Computed values

| crystal | system | functional | remark | relative energy (polar Pca2_1 phase = 0) [meV per formula unit] |
|---|---|---|---|---|
| Al-doped m-Hf0.5Zr0.5O2 (P21/c), 18.8 cat% Al, with 4.69% compensating O vacancies | no applied stress, one SQS realization with cell contents Hf13Zr13Al6O61 | LDA | not checked against measurements | -67.0 |
| t-phase (P42/nmc) ZrO2 containing 6.25 at.% La on a cation basis and compensating V_O on 1.56% of the O sites, with La successively filling adjacent cation planes parallel to (001) of the polar phase | relaxed lattice, Zr30La2O63 simulation cell | HSE06 on r2SCAN+rVV10 geometries | the same calculation in r2SCAN+rVV10 missed its lab check | 1.7 |
| Y/Nb co-doped tetragonal ZrO2 (P42/nmc) with 3.12% Y and 3.12% Nb on the cation sites | no applied stress, one SQS realization with cell contents Zr30YNbO64 | LDA | the same calculation in r2SCAN+rVV10 missed its lab check | 5.1 |
| non-polar orthorhombic (Pbcn) HfO2 with Y on 3.12% of the cation sites, Sc on 3.12% of the cation sites and compensating vacancies on 1.56% of the O sites | stress-free, one quasi-random Hf30YScO63 cell | r2SCAN+rVV10 | not checked against measurements | 83.9 |
| tetragonal Hf0.5Zr0.5O2 in P42/nmc with La at 6.25% and Ti at 3.12% of the cation sites and O vacancies at 1.56% of the O sites for charge neutrality | no applied stress, one SQS realization with cell contents Zr15Hf14La2TiO63 | r2SCAN+rVV10 | this method missed its lab check | 6.7 |
| monoclinic (P21/c) HfO2 with Al on 12.5% of the cation sites and F on 6.25% of the anion sites | stress-free, one quasi-random Hf28Al4O60F4 cell | LDA | not checked against measurements; a more distorted form of the stress-free polar phase is lower | -58.3 |
| Hf0.5Zr0.5O2 + 12.5 at.% Sc + 12.5 at.% Ta (cation basis), orthorhombic Pbca, antipolar | no applied stress, one SQS realization with cell contents Hf12Zr12Sc4Ta4O64 | HSE06 on r2SCAN+rVV10 geometries | not checked against measurements | -9.9 |
| monoclinic (P21/c) HfO2 with Al on 6.25% of cation sites and F on 3.12% of anion sites | no applied stress, one SQS realization with cell contents Hf30Al2O62F2 | r2SCAN+rVV10 | not checked against measurements | -45.0 |